According to r2SCAN meta-GGA, an isolated sheet of TaTeSe (on the lattice of MoTeSe) has a lowest ω_opt(Γ) (< 0 if imaginary) of -97.98 cm^-1.
According to DFT (PBEsol), Mg2Cd3S4Te (space group I-4m2) has a lowest ω_opt(Γ) (< 0 if imaginary) of 33.28 cm^-1.
According to rigid-ion Morse (force field), MgZnAl4O8 (space group Cm, #8) has a lowest ω_opt(Γ) (< 0 if imaginary) of 115.3 cm^-1.
At the SevenNet-0 (machine-learned potential) level, Cs2LiFeF6 (space group P-3m1, #164) shows a lowest ω_opt(Γ) (< 0 if imaginary) of 25.81 cm^-1.
According to WC, Na3As-type Na3Sb (-1.5% biaxial strain in the (0001) plane) has a lowest ω_opt(Γ) (< 0 if imaginary) of 49.88 cm^-1.
According to rev-vdW-DF2, Ge3Si (space group C2/m, #12) has a lowest ω_opt(Γ) (< 0 if imaginary) of 79.49 cm^-1.
At the PBE+D3(BJ) level, In2SbAs (space group P4mm, #99) shows a lowest ω_opt(Γ) (< 0 if imaginary) of 44.31 cm^-1.
According to PET-OMat-S (machine-learned potential), Hf6TaC4N3 (space group R3m, #160) has a lowest ω_opt(Γ) (< 0 if imaginary) of 60.12 cm^-1.
At the SevenNet-0 (machine-learned potential) level, Zn2SSe (space group P3m1, #156) (+2% uniaxial strain along [11-20]) shows a lowest ω_opt(Γ) (< 0 if imaginary) of 67.51 cm^-1.
According to PET-OMat-S+D3(BJ) (machine-learned potential), tetragonal PbTiO3 (space group P4mm, #99) (+0.8% uniaxial strain along [110]) has a lowest ω_opt(Γ) (< 0 if imaginary) of 89.39 cm^-1.
According to MACE-MPA-0 (machine-learned potential), ScBi2AlO6 (space group R3, #146) has a lowest ω_opt(Γ) (< 0 if imaginary) of 70.45 cm^-1.
At the PET-OMAD-S (machine-learned potential) level, Sn2GeSiN4 (space group Pmc2_1, #26) shows a lowest ω_opt(Γ) (< 0 if imaginary) of 57.53 cm^-1.